DFT results

copper in Fm-3m, pair of carbon and nitrogen interstitials, 108-atom host supercell by RPBE on rescaled r2SCAN geometries (remark: not checked against measurements; may not be converged with the k-mesh; only an order of magnitude, with no vibrational entropy) => base-10 logarithm of the mass-action constant for pair formation at 100 °C (dilute solution, concentrations per host atom) 2.5, base-10 logarithm of the mass-action constant for pair formation at 400 °C (dilute solution, concentrations per host atom) 1.8